First-principles data

Calculations on the protolytic elimination of HF from AlF<sub>2</sub>I + HI to form AlFI<sub>2</sub> in the gas phase with transition-state theory with Eckart tunneling on ωB97M-V//ωB97X-D3(BJ) (remark: this method missed its lab check on rates) yield a log10 k<sub>HPL</sub> at 100 °C (k in cm³/molecule/s) of -14.9, a log10 k<sub>HPL</sub> at 200 °C (k in cm³/molecule/s) of -14.0, a log10 k<sub>HPL</sub> at 300 °C (k in cm³/molecule/s) of -13.7 and a log10 k<sub>HPL</sub> at 400 °C (k in cm³/molecule/s) of -13.5.
With HSE06 on r2SCAN geometries, we obtain for a Ga atom (bonded to 4 O at 1.82 to 1.97 Å) in a-InGaZnO (In:Ga:Zn = 2:3:1) (defect-free, quenched sample 6) (remark: such values missed their lab check; a learned potential made the glass) a ⁷¹Ga C_Q of 27.7 MHz.
With r²SCAN, we obtain for cleavage on the (011) plane of TiSi [Pnma] (FeB-type structure, axes b < c < a) (remark: this method missed its lab check; r2SCAN probably overstates the clean faces' magnetism; leaves out plastic flow and lattice trapping) a Griffith K_Ic for the least tough crack-front direction of 1.09 MPa m^0.5 and a highest mode-I Griffith critical stress intensity K<sub>G</sub> among all crack-front directions of 1.10 MPa m^0.5.
With r2SCAN on HSE06 geometries, we obtain for the Cl–Ge complex (Cl<sub>O</sub>–Ge<sub>Al</sub>) in α-Al<sub>2</sub>O<sub>3</sub> [R-3c] (charge +1, spin 1/2, about C1 symmetry, nucleus: O with 3 Al at 1.86 to 1.97 Å and 1 Ge at 2.21 Å, 2.21 Å from the atom with the most spin) (remark: this charge is never the stable one) a Voronoi atomic spin population ρ of 0.051 electrons.
With r2SCAN+rVV10, we obtain for a 4-atom Fe cluster on bare GaN(10-10) (lowest flat-lying form) (remark: the flat form isn't level) a shortest Fe-Fe bond length in the cluster of 2.32 angstrom, a nearest-neighbor distance to a surface N atom of 1.90 angstrom, a total Bader charge of the cluster of 1.49 e, a net Hirshfeld spin moment of the cluster of 6.7 μ_B and an E<sub>adh</sub>, frozen free-cluster reference (positive = bound) of 8.26 eV.
With rev-vdW-DF2, we obtain for the reaction TiF4(g) + 37/12 SiH3CH3(g) → TiSi2(s) + 1/3 SiF3CH3(g) + 3/4 SiF4(g) + 13/4 H2(g) + 11/4 CH4(g) (remark: this method missed its lab check, putting depositions too far uphill) a reaction energy without zero-point or thermal corrections of -2.28 eV, a ΔG at 200 °C with each gas at 1 bar of -3.42 eV, a ΔG at 300 °C with each gas at 1 bar of -3.67 eV and a ΔG at 400 °C with each gas at 1 bar of -3.92 eV.
With harmonic transition-state theory on RPBE//rev-vdW-DF2, we obtain for the loss of one H atom from adsorbed CH<sub>3</sub>OH to the Mo(110) surface, leaving CH<sub>2</sub>OH* and H*, at a PF<sub>3</sub> precoverage of 3.6 per nm² (1.12 nm² cell) (remark: any barrier to entering the layer is left out) a log10 of the reactive sticking coefficient at 300 °C, neglecting site blocking by the layer of -7.7.
Calculations on a surface Ti atom (bonded to 5 O, and to N of the adsorbate; 0.7 Å below the adsorbate-free surface's top heavy atom) beside the adsorbed product of the step Hf(NMe2)3* → Hf(NMe2)2* + NMe2* (earlier: Hf(NMe2)4 dissociates at its bond to NMe2) on bare anatase TiO2(101) (coverage 0.86 per nm²) with r2SCAN ΔSCF on r2SCAN+rVV10 geometries (remark: its lab check passed, but had no case like this; the product may have lower forms; less sure, as electrons probably drifted into a level that the hole pulls down; less sure for a transition metal in a compound) yield a Ti 2p3/2 BE shift from the substrate signal of -0.57 eV and a final-state (screening) contribution to the Ti 2p3/2 binding energy shift from the substrate line of -0.13 eV.
With DFT-LDA, we obtain for Li/Y co-doped zinc-blende ZnO (8.33% Li and 8.33% Y, as fractions of cation sites) (stress-free, one quasi-random Zn40Li4Y4O48 cell) (remark: not checked against measurements) a lattice constant a of 4.526 angstrom.
Calculations on a N-on-B antisite defect (N<sub>B</sub>) in c-BN (net spin 0 μB at charge 0 and 1 μB at charge -1) with DD-r2SCAN yield a ΔQ (0/-1) of 1.88 amu^½ Å and a peak atomic displacement for the 0/-1 charge-state pair of 0.32 angstrom.
With HSE06 on r2SCAN geometries, we obtain for an O atom (bonded to 2 In and 1 Ga; 3.83 Å from the defect) at interstitial H (charge -1; as H on metal; nearest metals Ga at 1.8 Å, In at 1.9 Å, In at 3.0 Å, In at 3.6 Å and In at 3.7 Å) in a-InGaO (In:Ga = 1:1) (remark: such values missed their lab check; a learned potential made the glass; usually not the lowest form at this charge; includes a lasting rearrangement of the glass) a ¹⁷O C_Q of -2.67 MHz.
Calculations on the W–vacancy complex (W<sub>Hf</sub>–V<sub>Hf</sub>) in monoclinic HfO<sub>2</sub> (net spin 0 μB at charge 0 and 1 μB at charge -1) with HISS (remark: one charge is never the lowest (negative U)) yield a ΔQ (0/-1) of 6.04 amu^½ Å and a peak atomic displacement for the 0/-1 charge-state pair of 1.13 angstrom.
Calculations on a WSSe homobilayer with atomic sequence Se-W-S-S-W-Se from the bottom, on the sliding pathway from AbA BcB to AbA CaC (at +4% biaxial strain, sites lettered from the bottom, anions in capitals) with rev-vdW-DF2 (remark: not checked against measurements; sensitive to the choice of valence shells) yield an interlayer binding energy of 21.86 meV/Å², a barrier height along the sliding path of 19.01 meV per unit cell, an energy barrier per unit area for interlayer sliding of 1.941 meV/Å² and a peak shear stress between the layers of 506 MPa.
Calculations on an As-for-Si substitution at a Si dangling bond with three N back-bonds near the interface of Si<sub>3</sub>N<sub>4</sub> on polar GaN surfaces (5.1 Å into the amorphous Si3N4 from interface 2, the N face, (000-1), of GaN against Si3N4) with HSE (remark: one site in one model; not checked against measurements) yield a passivation reaction energy (negative if exothermic) exchanging atoms with grey As and Si (Fermi level at mid-gap of GaN) of 0.91 eV.
Calculations on Ag on Hf's site in HfSiO4 [I41/amd] (with the pure elements as reservoirs) with HSE (remark: a hybrid suits this metal reservoir poorly; not checked against measurements) yield a formation energy (E<sub>F</sub> = E<sub>g</sub>/2) of 11.53 eV, a most stable charge state with the Fermi level at midgap of -2 e, a ΔE<sub>f</sub>(q = +1) with the Fermi energy at the VBM of 15.73 eV, a ΔE<sub>f</sub>(q = 0) with the Fermi energy at the VBM of 16.14 eV, a ΔE<sub>f</sub>(q = -1) with the Fermi energy at the VBM of 17.00 eV and a ΔE<sub>f</sub>(q = -2) with the Fermi energy at the VBM of 18.77 eV.
Calculations on the La–Sr complex (La<sub>Zr</sub>–Sr<sub>Hf</sub>) in HfZrO<sub>4</sub> [Pc] (an ordered alloy, in its lowest form at each charge) with r²SCAN (remark: not checked against measurements) yield a V<sub>rel</sub> (q = 0) of 28.4 Å3.
Calculations on a lone Ru adatom at a square-microfaceted A step on Au(111) with r2SCAN+rVV10 (remark: this method missed its lab check on metal adatoms; the adatom is metastable, as it's lower once it enters or rearranges the surface) yield an adsorption energy at the step foot, relative to the free atom (negative = bound) of -4.269 eV.
Calculations on the recoil ejection of Cu from the surface of clean Cu(111) + 9.1 H/nm² (kick along the outward normal to the Cu atom, which has 9 Cu-Cu and 2 Cu-H bonds to the surface and lies 0.93 Å below the highest atom, 0.66 nm² cell at 0 K, one trajectory after a recoil of 5.27 eV) with r2SCAN molecular dynamics yield a force on copper directed back towards the surface at 132.79 fs of 0.61 eV/Å and a force on copper directed back towards the surface at 178.99 fs of 0.26 eV/Å.
With HSE, we obtain for Mg on Si's site next to N on O's site in alpha-quartz SiO2 [P3221] (in its lowest form at each charge) (remark: the supercell may bias an open shell's anisotropy; depends on the cell's size; its two charges lie on unlike sites or axes; not checked against measurements) a defect level E(+1/0) − E<sub>v</sub>, hydrostatic strain with ΔV/V₀ = -1.5% of 2.397 eV, a defect level E(+1/0) − E<sub>v</sub>, hydrostatic strain with ΔV/V₀ = +1.5% of 2.402 eV, a Fermi level above E<sub>V</sub> at which the stable charge state changes between +1 and 0, with -2% biaxial strain in the (001) plane of 2.133 eV, a thermodynamic transition level (+1/0) relative to the valence band maximum, uniaxial stress along [100] giving -1% strain, energetically preferred orientation of 2.210 eV and a thermodynamic transition level (+1/0) relative to the valence band maximum, uniaxial stress along [100] giving +1% strain, energetically preferred orientation of 2.316 eV.
With HSE06-D3(BJ)//r2SCAN+rVV10 with a ωB97M-V cluster correction, we obtain for the etch step (*Si)SiF3 + Cl(g) → *Si• + SiClF3(g) (Cl• breaking the last Si-Si back bond; once the site has reacted with 2 F2) on Si(100)-(2×1), with one F on each dimer atom (1.18 nm² cell) (remark: r2SCAN+rVV10 missed its lab check on barriers; a barrierless path may exist; its electronic state is in doubt; semilocal DFT tends to lower or remove radicals' barriers) an energy barrier from the adsorbed state of 0.43 eV, a reverse barrier from the adsorbed products of 3.10 eV and a highest overall barrier between any state and a later state, with the desorption step counted of 0.43 eV.
With r2SCAN on HSE06 geometries, we obtain for the B–vacancy complex (B<sub>Al</sub>–V<sub>N</sub>) in AlN (charge +2, spin 1/2, about Cs symmetry, nucleus: N with 4 Al at 1.85 to 1.92 Å, 1.85 Å from the atom with the most spin, mean of 2 alike) (remark: in a test radical the isotropic part was over 25% off the all-electron value) a ¹⁴N isotropic hyperfine coupling constant of 6.99 MHz and an axial part b of the ¹⁴N hyperfine interaction (A∥ = a<sub>iso</sub> + 2b) of 1.67 MHz.
Calculations on the reaction Ru(CH2CHCH2)2(cod)* → Ru(CH2CHCH2)(CH2CHCH)(cod)* + H* on Ru(0001) precovered with 7.5 O per nm² (1.59 nm² cell, cod: 1,5-cyclooctadiene) with r2SCAN+rVV10//rev-vdW-DF2 (remark: the same calculation in rev-vdW-DF2 missed its lab check on clean surfaces' barriers) yield a transition-state energy relative to the adsorbed reactant of 0.76 eV and a ΔE<sub>TS</sub> relative to the clean surface (gas-phase reference for both) of 0.52 eV.
Calculations on the aqueous cleavage of the Si-Si bond of Si(SiH3)F2-SiH3 (a cluster model of silicon) by HF2⁻ (1 further explicit water, etchant at 1 mol/L, associative path) with ωB97M-V/C-PCM//B3LYP-D4 (remark: this method missed its lab check; the change with temperature is unreliable; with so few waters the barrier may be far off) yield a lg(k/s⁻¹) per bond from Eyring theory at 80 °C and c(etchant) = 1 mol/L of 4.2.
With r2SCAN+rVV10, we obtain for a zero-bias junction of FE ZrO<sub>2</sub>(001) (Pca2_1) with Ti-terminated TiN(111) on both sides (8 cation planes thick, rock-salt TiN strained to fit the film, abrupt single-domain model, polarization counted from cubic fluorite, polarized from bottom to top, with one O moved from the film's outermost layer into the electrode at the top interface, one per 80 Å², neutral cell, planes counted from the interface that the polarization points away from) (remark: not checked against measurements; an electrode reconstructed; the defect may be spread over several sites) an average Bader charge of the cations in cation plane 7 of 2.48 e and an average Bader charge of the cations in cation plane 8 of 1.95 e.